crystal; case; method; remark; result
amorphous InGaZnO4 with a low mass density of 5.24 g cm⁻³; "Ga atom (with a share of the trapped electrons; neighbours O at 1.87, 1.88 and 1.92 Å; nearest metal Ga at 2.57 Å; 1.5 Å from the defect) at an O vacancy (charge 0; the missing O was bonded to 2 Ga and 2 Zn; nearest metals Ga at 1.5 Å, Ga at 1.6 Å, Zn at 2.5 Å, Zn at 3.3 Å and Zn at 3.6 Å)"; LAK on r2SCAN geometries; "such values missed their lab check; a learned potential made the glass"; "⁷¹Ga quadrupole coupling C_Q (eQV_zz/h) 21.4 MHz; electric field gradient asymmetry parameter 0.73"
amorphous gallium zinc oxide with an atomic Ga:Zn ratio of 1:2; Ga atom (bonded to 4 O at 1.81 to 1.99 Å), defect-free, quenched sample 2; LAK on r2SCAN geometries; "such values missed their lab check; a learned potential made the glass"; ⁷¹Ga quadrupole coupling C_Q (eQV_zz/h) 27.9 MHz
Ga2O3 in the amorphous state; Ga atom (bonded to 5 O at 1.81 to 2.03 Å), defect-free, quenched sample 1; HSE06 on r2SCAN geometries; "such values missed their lab check; a learned potential made the glass; the sign means little, as η is near 1"; ⁷¹Ga quadrupole coupling C_Q (eQV_zz/h) -10.8 MHz
amorphous indium gallium oxide with an atomic In:Ga ratio of 1:2; "Ga atom (bonded to 5 O; 3.48 Å from the defect) at an O vacancy holding two H (charge +2; as one H on metal and a hydroxyl; the missing O was bonded to 1 In and 2 Ga; nearest metals Ga at 1.8 Å, In at 2.1 Å, Ga at 2.2 Å, In at 3.3 Å and Ga at 3.6 Å)"; HSE06 on r2SCAN geometries; "such values missed their lab check; a learned potential made the glass; the structure isn't a minimum in HSE06"; ⁷¹Ga quadrupole coupling C_Q (eQV_zz/h) -10.8 MHz
amorphous multicomponent oxide with In, Ga and Zn cations in a mole ratio of 1:1:2; "Ga atom (bonded to 6 O; 3.67 Å from the defect) at an O vacancy holding one H (charge -1; as H on metal; the missing O was bonded to 1 In, 1 Ga and 2 Zn; nearest metals Zn at 1.9 Å, Zn at 1.9 Å, In at 2.5 Å, Ga at 2.9 Å and In at 3.4 Å)"; LAK on r2SCAN geometries; "such values missed their lab check; a learned potential made the glass; it may ionize in a larger cell; metals trap two of the electrons, and in HSE06 such forms are almost never as stable as charge +1; includes a lasting rearrangement of the glass"; ⁷¹Ga quadrupole coupling C_Q (eQV_zz/h) 18.4 MHz
amorphous In-Ga-Zn oxide (In:Ga:Zn = 3:2:1); "Ga atom (bonded to 4 O; 2.96 Å from the defect) at interstitial H (charge +1; as a hydroxyl; nearest metals Zn at 2.4 Å, Ga at 2.5 Å, In at 2.6 Å, In at 2.9 Å and Ga at 3.0 Å)"; LAK on r2SCAN geometries; "such values missed their lab check; a learned potential made the glass; the sign means little, as η is near 1"; ⁷¹Ga quadrupole coupling C_Q (eQV_zz/h) -12.1 MHz
amorphous In-Ga oxide (In:Ga = 1:5); Ga atom (bonded to 6 O at 1.88 to 2.15 Å), defect-free, quenched sample 1; LAK on r2SCAN geometries; "such values missed their lab check; a learned potential made the glass"; ⁷¹Ga quadrupole coupling C_Q (eQV_zz/h) 11.9 MHz
amorphous multicomponent oxide with In, Ga and Zn cations in a mole ratio of 2:2:1; Ga atom (bonded to 4 O at 1.78 to 1.88 Å), defect-free, quenched sample 5; r2SCAN with semicore states; "such values missed their lab check; a learned potential made the glass"; ⁷¹Ga quadrupole coupling C_Q (eQV_zz/h) 27.3 MHz
amorphous gallium zinc oxide with an atomic Ga:Zn ratio of 5:1; "Ga atom (bonded to 4 O; 3.76 Å from the defect) at interstitial H (charge -1; as H on metal; nearest metals Ga at 1.7 Å, Ga at 2.0 Å, Ga at 2.5 Å, Zn at 2.9 Å and Ga at 3.1 Å)"; r2SCAN meta-GGA; "such values missed their lab check; a learned potential made the glass; usually not the lowest form at this charge"; "⁷¹Ga quadrupole coupling C_Q (eQV_zz/h) -14.6 MHz; electric field gradient asymmetry parameter 0.86"
amorphous In-Ga-Zn oxide (In:Ga:Zn = 1:3:2); Ga atom (bonded to 4 O at 1.79 to 1.84 Å), defect-free, quenched sample 5; r2SCAN meta-GGA; "such values missed their lab check; a learned potential made the glass"; "⁷¹Ga quadrupole coupling C_Q (eQV_zz/h) 11.3 MHz; electric field gradient asymmetry parameter 0.43"